When SrIrO4 (P21/c) is calculated with r2SCAN, the rigidity modulus is 30 GPa and the elastic modulus is 76 GPa.